DFT results

Calculations on Au3CeLa2Te3 in No. 189 with PBE yield an E_form of -1.10 eV per atom. With r2SCAN+rVV10, we obtain for CrSI in P21/m an E_form of -0.81 eV per atom. With r2SCAN, we obtain for HfBaRb2Si2O8 in No. 164 a total magnetic moment per atom of 0.00 μB/atom. With r2SCAN+rVV10, we obtain for La2CI2 in No. 166 an E_form of -1.10 eV per atom. With r2SCAN, we obtain for FeTaAs in No. 62 a Fermi-level spin polarization magnitude of 0.0 %. With r2SCAN+D4, we obtain for YBr in P21/m a mass density of 4.64 g/cc, a formation energy ΔE_cp relative to the most competing phases of 39 meV/atom and a N(E_F) of 0.33 per eV per atom. Calculations on CaB2S4 in No. 82 with DD-RSH-CAM yield a computed smallest vertical gap relative to the band gap E_g, both from DD-RSH-CAM of 0.21 eV. Calculations on Fr2NbOF5 in I4mm with r2SCAN+rVV10 yield a total magnetic moment per atom of 0.00 μB/atom. With PBE, we obtain for MgCu2O2 in No. 164 an E_form of -1.09 eV per atom. Calculations on Fe2PbF6 in No. 15 with r2SCAN+U yield a volume of 14.4 Å³ per atom. With r2SCAN, we obtain for FeMnCsSe3 in No. 20 a mass density of 4.44 g/cc, a formation energy ΔE_cp relative to the most competing phases of 11 meV/atom and a crystal binding energy relative to isolated atoms of 3.66 eV per atom. With PBEsol+DMFT at 600 K with a fixed double counting, we obtain for YCo3Cu2 in P6/mmm (double counting: fixed, kelvin: 600) a minimum of the magnetic-ion character at the VBM and at the CBM (DMFT, 0 if gapless or if the gap is set by a wide band) of 0.0 %. With r2SCAN, we obtain for CsNbO3 (cesium metaniobate) in No. 57 a computed band gap E_g of 4.54 eV. With r2SCAN+rVV10, we obtain for CdRaBr4 in No. 88 a volume of 35.7 Å³ per atom. With HSE06, we obtain for Li2BeF4 (dilithium tetrafluoroberyllate) in No. 62 a computed band gap E_g of 11.02 eV. Calculations on WLiK2Cl6 in No. 225 with r2SCAN+rVV10 yield a maximum atomic magnetic moment μ_max of 1.77 μB, a volume magnetization μ_0M of 0.00 T and an energy of the lowest non-ferromagnetic order relative to the ferromagnetic state of -15 meV per magnetic atom.